At the PBEsol ΔSCF on r2SCAN+rVV10 geometries level, a surface Ni atom (bonded to 4 Si, and to C and Mo of the adsorbate; 0.1 Å above the adsorbate-free surface's top heavy atom) beside intact adsorbed Mo(CO)6 on clean NiSi(010) (Pnma setting, b the shortest axis) (θ = 0.89 nm⁻²) (remark: its lab check passed, but had no case like this; the thin slab distorts; the surface is metastable, as it has a lower form; at best metastable, as a reacted form is lower; a bond of the surface opens) shows a core-level Ni 2p3/2 binding-energy shift (relative to the substrate's own line) of -0.55 eV.